Formula, System, Theory, Remark, Result
"gas-phase protolysis of the Rh–Cp bond in Rh(CH2CHCHCH2)Cp by CH₃OH, giving Rh(CH₂CHCHCH₂)(CH₃O) + CpH", -, PW6B95-D3(BJ)//ωB97X-D3(BJ), the same calculation in ωB97M-V missed its lab check on activation energies; the saddle lies below the separated products, enthalpy of the singlet transition state relative to the separated reactants at 298 K 139.5 kJ/mol
HF* → F* + H* on F-precovered Ru(0001) (11.8 F atoms/nm²), 1.02 nm² cell, r2SCAN+rVV10//rev-vdW-DF2, the same calculation in rev-vdW-DF2 missed its lab check on clean surfaces' barriers, reverse reaction barrier with respect to separately adsorbed products 0.45 eV; transition-state energy referenced to the vapor-phase reactant 1.10 eV
"(OH + H)/Si₀.₅Ge₀.₅(100) (Si–OH and Ge–H on each dimer, alternate sides of the row)", "C atom (in C2H5; bonded to 2 H and C, and to Si of the surface) of reacted AlEt3 (split into C4H11AlO (with OH from the slab, with no bond to the surface) and C2H5 (on Si)), coverage 0.82 per nm²", r2SCAN ΔSCF on r2SCAN+rVV10 geometries, "its lab check passed, but had no case like this; one random arrangement of the alloy; other products may be lower", "C 1s core ionization energy (relative to the vacuum level of the surface with no adsorbate, calibrated using one experimental peak) 288.77 eV"
O interstitial in amorphous In-Ga-Zn-O (In:Ga:Zn = 2:3:1), "at a site where it rests at charge 0 as a peroxide ion, with O bonded to Ga at 1.97 Å, In at 2.33 Å, In at 2.57 Å, and O bonded to In at 2.28 Å, In at 2.43 Å, Fermi level at the conduction band minimum, against ½O2", DD-PBE0, "a learned potential made the glass; not checked against measurements, and a related check on crystals missed; a single hole may be bound too weakly; one site in one model", E_f (q = -1) -0.43 eV